Calculated properties

Calculations on the fluorine-silicon pair (F_O–Si_Hf) in HfSiO4 in I4_1/amd (charge +2, spin 1/2, about C1 symmetry, nucleus: O with 1 Si at 1.67 Å and 1 Hf at 2.15 Å, with the most spin) with DFT-HSE06 yield a site-projected net spin of p character (PAW sphere) of 0.611 electrons.
With DFT-HSE06, we obtain for the germanium-oxygen pair (Ge_La–O_i) in hexagonal La2O3 (charge 0, spin 1/2, about C1 symmetry, nucleus: O with 1 Ge at 1.76 Å and 3 La at 2.55 to 3.11 Å, part of the defect, 2.19 Å from the atom with the most spin) (remark: this charge is never the stable one) a site-projected net spin of p character (PAW sphere) of 0.340 electrons.
Calculations on the germanium-sodium pair (Ge_Si–Na_i) in low quartz (SiO2) (charge 0, spin 1/2, about C1 symmetry, nucleus: O with 2 Si at 1.61 Å, 3.63 Å from the atom with the most spin) with DFT-HSE06 (remark: this charge is never the stable one) yield a site-projected net spin of p character (PAW sphere) of 0.003 electrons.
Calculations on an yttrium substitutional on zirconium (Y_Zr) in monoclinic ZrO2 (charge +1, spin 1, about C1 symmetry, nucleus: O with 3 Zr at 2.09 to 2.40 Å and 1 O at 2.26 Å, 2.68 Å from the atom with the most spin) with DFT-HSE06 (remark: a lower, rearranged state exists) yield a site-projected net spin of p character (PAW sphere) of 0.466 electrons.
Calculations on the zinc-vacancy pair (Zn_Al–V_Al) in corundum (Al2O3) (charge -1, spin 3/2, about C1 symmetry, nucleus: O with 3 Al at 1.87 to 1.93 Å, 3.26 Å from the atom with the most spin) with DFT-HSE06 (remark: the ground state is unsure) yield a site-projected net spin of p character (PAW sphere) of 0.640 electrons.
With DFT-HSE06, we obtain for an iridium substitutional on hafnium (Ir_Hf) in baddeleyite-type HfO2 (charge 0, spin 1/2, about C1 symmetry, nucleus: O with 1 Ir at 2.13 Å and 3 Hf at 2.17 to 2.32 Å, 2.13 Å from the atom with the most spin) a site-projected net spin of p character (PAW sphere) of 0.009 electrons.
With DFT-HSE06, we obtain for a vacancy of O next to a vacancy of Y in cubic Y2O3 in Ia-3 (charge 0, spin 1/2, on the Y site with 6 O at a mean 2.28 Å, about C1 symmetry, nucleus: O with 4 Y at 2.28 to 2.32 Å, 2.81 Å from the atom with the most spin) (remark: this charge is never the stable one) a site-projected net spin of p character (PAW sphere) of 0.055 electrons.
Calculations on the aluminum-tungsten pair (Al_Zr–W_Hf) in ordered Hf0.5Zr0.5O2 in Pc (polar orthorhombic phase, Hf and Zr in alternate (001) planes, charge +2, spin 1/2, about C1 symmetry, nucleus: O with 1 Al at 1.93 Å, 1 Hf at 2.28 Å and 1 Zr at 2.53 Å, with the most spin) with DFT-HSE06 yield a site-projected net spin of p character (PAW sphere) of 0.630 electrons.
Calculations on the beryllium-beryllium pair (Be_B–Be_B) in h-BN (at the measured lattice, charge +1, spin 3/2, about C1 symmetry, nucleus: N with 2 B at 1.45 Å and 1 Be at 1.66 Å, 2.68 Å from the atom with the most spin) with DFT-HSE06 yield a site-projected net spin of p character (PAW sphere) of 0.334 electrons.
Calculations on the zirconium-nitrogen pair (Zr_Al–N_i) in wurtzite AlN in P6_3mc (charge -1, spin 1/2, about C1 symmetry, nucleus: N with 3 Al at 1.76 to 2.00 Å and 1 Zr at 2.05 Å, part of the defect, 2.06 Å from the atom with the most spin) with DFT-HSE06 (remark: this charge is never the stable one) yield a site-projected net spin of p character (PAW sphere) of 0.298 electrons.
With DFT-HSE06, we obtain for the carbon-germanium pair (C_O–Ge_Ga) in β-Ga2O3 in C2/m (charge 0, spin 1/2, on the Ga site with 4 O at a mean 1.84 Å and the O site with 3 Ga at a mean 1.87 Å, about C1 symmetry, nucleus: O with 3 Ga at 1.85 to 1.94 Å, 2.75 Å from the atom with the most spin) a site-projected net spin of p character (PAW sphere) of 0.035 electrons.
With DFT-HSE06, we obtain for the manganese-hydrogen pair (Mn_Ga–H_i) in hexagonal GaN (charge 0, spin 5/2, about C3v symmetry, nucleus: N with 1 H at 1.01 Å and 3 Ga at 1.95 Å, 2.92 Å from the atom with the most spin) a site-projected net spin of p character (PAW sphere) of 0.037 electrons.